DFT results

Mo(111) with adsorbed SiI2
functional: rev-vdW-DF2
remark: this method missed its lab check on binding energies
harmonic Gibbs free energy of adsorption at 10 Pa and 200 °C: -2.73 eV
harmonic Gibbs free energy of adsorption at 10 Pa and 300 °C: -2.47 eV
harmonic Gibbs free energy of adsorption at 10 Pa and 400 °C: -2.21 eV

TiCl3 adsorbed on Al-terminated Al3Ti(110)
functional: r²SCAN+rVV10//rev-vdW-DF2
remark: the same calculation in rev-vdW-DF2 missed its lab check on binding energies; may include the slab's own magnetism
harmonic Gibbs free energy of adsorption at 10 Pa and 200 °C: -1.31 eV
harmonic Gibbs free energy of adsorption at 10 Pa and 300 °C: -1.04 eV
harmonic Gibbs free energy of adsorption at 10 Pa and 400 °C: -0.77 eV

IrF6 adsorbed on Ir(211)
functional: RPBE//rev-vdW-DF2
remark: the same calculation in rev-vdW-DF2 missed its lab check on binding energies; some starts fell apart, so it may be short-lived
harmonic Gibbs free energy of adsorption at 10 Pa and 200 °C: -0.51 eV
harmonic Gibbs free energy of adsorption at 10 Pa and 300 °C: -0.26 eV
harmonic Gibbs free energy of adsorption at 10 Pa and 400 °C: -0.01 eV

SiCl2F2 adsorbed on the Si-terminated Mo5Si3(110) surface
functional: r²SCAN+rVV10//rev-vdW-DF2
remark: the same calculation in rev-vdW-DF2 missed its lab check on binding energies
harmonic Gibbs free energy of adsorption at 10 Pa and 200 °C: 0.83 eV
harmonic Gibbs free energy of adsorption at 10 Pa and 300 °C: 1.07 eV
harmonic Gibbs free energy of adsorption at 10 Pa and 400 °C: 1.30 eV

Al(CH3)3 adsorbate on the Al/Rh-terminated RhAl(110) facet
functional: optB88-vdW//rev-vdW-DF2
remark: the same calculation in rev-vdW-DF2 missed its lab check on binding energies
harmonic Gibbs free energy of adsorption at 10 Pa and 200 °C: -0.06 eV
harmonic Gibbs free energy of adsorption at 10 Pa and 300 °C: 0.21 eV
harmonic Gibbs free energy of adsorption at 10 Pa and 400 °C: 0.48 eV

BH2OC(CH3)(CHC(CH3)(O)) on Pt(111)
functional: r²SCAN+rVV10//rev-vdW-DF2
remark: the same calculation in rev-vdW-DF2 missed its lab check on binding energies
harmonic Gibbs free energy of adsorption at 10 Pa and 200 °C: 0.38 eV
harmonic Gibbs free energy of adsorption at 10 Pa and 300 °C: 0.67 eV
harmonic Gibbs free energy of adsorption at 10 Pa and 400 °C: 0.96 eV

AlCl3 adsorbate on the Al/Ir-terminated IrAl(110) facet
functional: rev-vdW-DF2
remark: this method missed its lab check on binding energies
harmonic Gibbs free energy of adsorption at 10 Pa and 200 °C: -0.80 eV
harmonic Gibbs free energy of adsorption at 10 Pa and 300 °C: -0.55 eV
harmonic Gibbs free energy of adsorption at 10 Pa and 400 °C: -0.30 eV

HN(CH3)2 adsorbate on the Co/Si-terminated CoSi(100) facet
functional: r²SCAN+rVV10//rev-vdW-DF2
remark: the same calculation in rev-vdW-DF2 missed its lab check on binding energies; the slab's lower magnetic state isn't used
harmonic Gibbs free energy of adsorption at 10 Pa and 200 °C: -0.32 eV
harmonic Gibbs free energy of adsorption at 10 Pa and 300 °C: -0.06 eV
harmonic Gibbs free energy of adsorption at 10 Pa and 400 °C: 0.19 eV

CH3NCH2 adsorbed on the Si-terminated Mo3Si(110) surface
functional: r²SCAN+rVV10//rev-vdW-DF2
remark: the same calculation in rev-vdW-DF2 missed its lab check on binding energies
harmonic Gibbs free energy of adsorption at 10 Pa and 200 °C: -0.35 eV
harmonic Gibbs free energy of adsorption at 10 Pa and 300 °C: -0.07 eV
harmonic Gibbs free energy of adsorption at 10 Pa and 400 °C: 0.21 eV

cyclo[CH2CH2CH2CH2CH2](ads) on Cu(111)
functional: r²SCAN+rVV10//rev-vdW-DF2
remark: the same calculation in rev-vdW-DF2 missed its lab check on binding energies
harmonic Gibbs free energy of adsorption at 10 Pa and 200 °C: 0.54 eV
harmonic Gibbs free energy of adsorption at 10 Pa and 300 °C: 0.76 eV
harmonic Gibbs free energy of adsorption at 10 Pa and 400 °C: 0.99 eV

CH3NCH2 adsorbed on the Si-terminated (10-11) surface of hexagonal MoSi2
functional: r²SCAN+rVV10//rev-vdW-DF2
remark: the same calculation in rev-vdW-DF2 missed its lab check on binding energies
harmonic Gibbs free energy of adsorption at 10 Pa and 200 °C: -0.80 eV
harmonic Gibbs free energy of adsorption at 10 Pa and 300 °C: -0.51 eV
harmonic Gibbs free energy of adsorption at 10 Pa and 400 °C: -0.23 eV

atomic F adsorbed on Si-terminated C49-TiSi2(021) (axes a < c < b)
functional: optB88-vdW//rev-vdW-DF2
remark: the same calculation in rev-vdW-DF2 missed its lab check on binding energies
harmonic Gibbs free energy of adsorption at 10 Pa and 200 °C: -4.16 eV
harmonic Gibbs free energy of adsorption at 10 Pa and 300 °C: -3.95 eV
harmonic Gibbs free energy of adsorption at 10 Pa and 400 °C: -3.74 eV

CH3I adsorbed on the Si-terminated NbSi2(10-12) surface
functional: r²SCAN+rVV10//rev-vdW-DF2
remark: the same calculation in rev-vdW-DF2 missed its lab check on binding energies
harmonic Gibbs free energy of adsorption at 10 Pa and 200 °C: 0.40 eV
harmonic Gibbs free energy of adsorption at 10 Pa and 300 °C: 0.62 eV
harmonic Gibbs free energy of adsorption at 10 Pa and 400 °C: 0.84 eV

surface-bound CH3C(O)CHCCH2 on IrSi (011) in the b < a < c axis setting, Si-terminated
functional: rev-vdW-DF2
remark: this method missed its lab check on binding energies
harmonic Gibbs free energy of adsorption at 10 Pa and 200 °C: -1.35 eV
harmonic Gibbs free energy of adsorption at 10 Pa and 300 °C: -1.03 eV
harmonic Gibbs free energy of adsorption at 10 Pa and 400 °C: -0.70 eV

CH2CHCCH adsorbed on Al-terminated θ-CuAl2(001)
functional: rev-vdW-DF2
remark: this method missed its lab check on binding energies
harmonic Gibbs free energy of adsorption at 10 Pa and 200 °C: -1.21 eV
harmonic Gibbs free energy of adsorption at 10 Pa and 300 °C: -0.91 eV
harmonic Gibbs free energy of adsorption at 10 Pa and 400 °C: -0.61 eV

HCHO adsorbate on the Co/Si-terminated CoSi2(110) facet
functional: RPBE//rev-vdW-DF2
remark: the same calculation in rev-vdW-DF2 missed its lab check on binding energies
harmonic Gibbs free energy of adsorption at 10 Pa and 200 °C: -0.01 eV
harmonic Gibbs free energy of adsorption at 10 Pa and 300 °C: 0.24 eV
harmonic Gibbs free energy of adsorption at 10 Pa and 400 °C: 0.50 eV